DFT-LDA gives Fe3Co (Cmmm) (-0.75% axial strain in the [001] direction) a lattice constant a of 2.755 Å, a lattice constant b of 3.897 Å, a lattice constant c of 7.739 Å, a density of 9.053 g/cm³, a mean distance to the nearest neighbour of 2.374 Å and a shortest distance from Co to its first shell of neighbours of 2.372 Å.